crystal & symmetry & theory & remark & net spin moment [μB per atom] \\
\hline
Cu2HgSnTe2S2 & P1 & r2SCAN+rVV10 & - & 0.0 \\
NdNiSb & F-43m & r2SCAN & 4f moments left out & 0.0 \\
Bi4As3S & Pm & r2SCAN+rVV10 & - & 0.0 \\
SrRhBi2 & P4/nmm & r2SCAN+rVV10 & the magnetic order is undecided & 0.1 \\
ZrNb3C4 & Cmmm & r2SCAN & - & 0.0 \\
Ca2GaPN4 & I-4 & r2SCAN & - & 0.0 \\
RbLi2PSe4 & I-42m & r2SCAN+rVV10 & - & 0.0 \\
LiMgPtAl & F-43m & r2SCAN & - & 0.0 \\
gamma-TiAl & P4/mmm & r2SCAN+rVV10 & the magnetic order is undecided & 0.0 \\
K2PdS2 & Immm & r2SCAN+rVV10 & - & 0.0 \\
Au2Ga2TeS3 & C2 & r2SCAN & - & 0.0 \\
SrPd3Ga2 & P6/mmm & r2SCAN & - & 0.0 \\
Mg2Al2Se4S & P-3m1 & r2SCAN+rVV10 & - & 0.0 \\
V6SiC4 & Cmcm & r2SCAN & - & 0.0 \\
Ti3Nb2 & I4/mmm & optB86b-vdW & - & 0.0 \\
Ga2GeS & I-42d & r2SCAN+rVV10 & - & 0.0 \\
BaGe & Cmcm & r2SCAN+rVV10 & - & 0.0 \\
Ta8Al & R-3 & r2SCAN & - & 0.0 \\
In(TeO3)F & P21/m & r2SCAN & - & 0.0 \\
Cu5S4 & I-42m & r2SCAN & - & 0.0 \\
ScTiN2 & R-3m & r2SCAN & - & 0.0 \\
Sc4SeS3 & Cmmm & r2SCAN & - & 0.0 \\
CuAl2-type Cr2B & - & PBEsol & - & 0.0 \\
SnO(SO4) & C2/c & r2SCANh & - & 0.0 \\
TmGaS3 & P21/m & HSE06+D3 & 4f moments left out & 0.0 \\
Hf3Pd12Hg & P4/mmm & r2SCAN & - & 0.0 \\
Ce3GaN & Pm-3m & r2SCAN & the magnetic order is undecided & 0.5 \\
PmCl3 & P63/mmc & r2SCAN+rVV10 & 4f moments left out & 0.0 \\
Zr4Ga3Ge & Pmma & r2SCAN & - & 0.0 \\
NbV3O8 & Amm2 & r2SCAN+U & - & 0.3 \\
Hf3Sn & P63/mmc & r2SCAN+rVV10 & - & 0.0 \\
Pr2MgIr2 & Immm & r2SCAN & 4f moments left out & 0.0 \\